Ca4PCl5 (space group C2/m), +1% uniaxial strain along [100]; GGA-PBEsol; volume per atom 26.9 Å³ per atom
HfCrC (space group P3m1, #156); GGA-PBEsol; volume per atom 12.6 Å³ per atom
MgCd5Te6 (space group C222, #21); r2SCAN+D3(BJ); volume per atom 34.4 Å³ per atom
BeHg4STe4 (space group Imm2, #44); PET-MAD-S 1.6 (machine-learned potential); volume per atom 30.5 Å³ per atom
Ru2IrZn6Pd3 (space group Cmmm, #65); PET-MAD-S 1.6 (machine-learned potential); volume per atom 13.7 Å³ per atom
BaSrCa2P2O (space group I4mm), -0.5% uniaxial strain along [001]; HSE; volume per atom 24.5 Å³ per atom
Sr4Te3 (space group R-3m, #166), at 1 gigapascals; r²SCAN; volume per atom 40.1 Å³ per atom
Na2Rh (space group Fm-3m, #225); LDA; volume per atom 23.2 Å³ per atom